DFT results

formula & space group & system & method & remark & result & experiment \\
\hline
Ti3Ni & Pm-3n & - & PBEsol+DMFT & - & maximum long-time d-shell magnetic moment in the paramagnetic phase 0.212 Bohr magnetons; largest equal-time local magnetic moment of any d shell 1.660 Bohr magnetons; m*/m_band 1.239 & - \\
hexagonal WTiS2Se2 & P-6m2, No. 187 & - & DFT (LDA) & - & V/N 18 Å³ per atom & - \\
tetragonal BaLaPt & P4/nmm, No. 129 & in the unit cell of BaCaPt & DFT-r2SCAN & - & C11 53.41 GPa; C12 36.70 GPa; C13 39.45 GPa; C33 58.85 GPa; C44 -62.56 GPa & - \\
CsNaBi2Ti4O12 & Amm2 & -1% biaxial strain in the (001) plane & DFT-r2SCAN & - & total energy per atom referenced to zero strain 1.638 meV atom⁻¹; half-trace of the in-plane stress tensor (compression negative) -1.812 GPa & - \\
CaSb & P63/mmc & - & DFT-r2SCAN & doubtful: the k-mesh, or the interpolation on it, may be too coarse & V/N 33 Å³ per atom & - \\
rhombohedral Co5PdNi2 & R3m, No. 160 & - & SevenNet-l3i5 (machine-learned potential) & - & C44 56.83 GPa; Poisson's ratio ν_H in the Hill approximation 0.322; longitudinal acoustic velocity (polycrystalline average) 5.383 km s⁻¹; transverse elastic wave velocity in the polycrystal 2.760 km s⁻¹; θ_D from the mean sound velocity 406.8 K & - \\
PtNi3Si2 & P-6m2 & at 1.5 GPa & WC & - & electronic density of states near the Fermi level (within about 0.2 eV) 0.558 states/eV per atom & - \\
orthorhombic C4H11NO2S & Pmn2_1, No. 31 & - & rev-vdW-DF2 & - & calculated minimum direct band gap 6.419 eV & - \\
tetragonal ScRuZn5 & P4/mmm, No. 123 & - & DFT-PBEsol & - & B_0 96 GPa & - \\
orthorhombic Cd4MgBeSe4Te2 & Pmm2, No. 25 & pressure: 3 GPa & DFT-HSE06 & - & calculated minimum direct band gap 1.777 eV & - \\
β-SnS & - & uniaxial strain ε = +0.8% along [010] & HSEsol & - & calculated band gap 0.5 eV & unstrained SnS (phase not stated): band gap 1.1 eV (indirect, bulk) \\
monoclinic Si2Te5 & C2/m, No. 12 & - & DFT-r2SCAN & - & ΔE_f 0.1 eV per atom & - \\